Crystal  Symmetry  Method  Remark  Result
CsCd2Br5  P2_1/m, monoclinic  r2SCAN+rVV10  -  net magnetic moment 0.00 μB per atom
TbCd3  P6_3/mmc, hexagonal  anisotropic Eliashberg theory in PBEsol  -  superconducting temperature by anisotropic Eliashberg theory 0.2 K
BaIn2Bi  Cmcm  r2SCAN+rVV10  -  volume 32.6 Å³ per atom
Ba5Pa3O12  P2_1/c, monoclinic  DFT-r2SCAN  the magnetic order is undecided  net magnetic moment 0.05 μB per atom